DFT (r2SCAN) run on PbSnTe2 in #166, (11-20) facet, 9.0 Å film finished: electron affinity = 3.8 eV
DFT-PBEsol run on MgCd2S3 in P-3m1 finished: volume = 19 Å³/atom
PBEsol+D3 run on Ga5Al2P4As3 in #160, Ge_Al (next to 1 As and 3 P), 1 in 6 (remark: doubtful) finished: net spin moment of the cell = 0.247 μB, largest spin moment on one atom = 0.044 μB
r2SCAN+D3(BJ) run on K2RuBr6 in #12, (001) facet, 11.8 Å film finished: ionization energy = 5.7 eV
DFT (r2SCAN) run on BeCd3Te4 in I-42m, Au substituting for Cd (site 1 of 2), 1 in 15 finished: lattice constant a = 6.342 Å, lattice constant c = 12.45 Å, mean distance from the doped site to its 4 nearest neighbours = 2.760 Å, change in volume per atom = -0.828 %
N12 run on In6P4AsSb in #156, neutral Sb_In (site 5 of 6), 36-atom cell, from the pure elements finished: defect formation energy = 1.6 eV
DFT-PBEsol run on TiPdNiSn in #216, (110) facet, 11.0 Å film finished: surface energy = 1.5 J/m2
DFT (r2SCAN) run on USi3 (uranium trisilicide) in #221, Y_U, 1 in 8 finished: substitution energy = 0.6 eV
rVV10 run on Sb2Te5 in C2/m, sheet, 3 layers finished: electron affinity = 4.6 eV
vdW-DF2 run on Ti3Ru2 in #123, (110) facet, 8.6 Å film (remark: doubtful: it includes the strain energy of another functional's geometry) finished: surface energy = 1.9 J/m2
TASK run on InAl3BAs5 in #160, (11-20) facet, 7.9 Å film finished: ionization energy = 5.3 eV
SCAN run on Y3ScRh4Te4 in #215 finished: mean electron mass = 0.09 m_e
hybrid DFT (HSE06) run on Ba3As in #166, (11-20) facet, 4.6 Å film (remark: doubtful: it includes the strain energy of another functional's geometry) finished: surface energy = 0.4 J/m2
r2SCAN+D3(BJ) run on GaAlBN3 in #4, Ge_B, 1 in 6 (remark: doubtful: it includes the strain energy of another functional's geometry) finished: substitution energy = 4.8 eV
SCAN0 run on Mo2VSe2Te4 in #156, neutral Se_Te (site 1 of 4), 36-atom cell finished: net spin moment of the cell = 4 μB, largest spin moment on one atom = 1.403 μB
hybrid DFT (HSE06) run on PdNi2 in #164, (10-10) facet, 4.5 Å film finished: density of states within about 0.2 eV of the Fermi level = 0.281 states/eV per atom, spin polarisation near the Fermi level = -1.13 %, largest spin moment on one atom = 1.327 μB